Simulation summary

crystal, system, functional, remark, "E_seg,min (from a substitutional site in bulk CuAl2, negative if bound) [eV]"
P on Cu sites at the (211) twin boundary in θ-CuAl2, one solute atom per 0.74 nm², RPBE, not checked against measurements, -0.21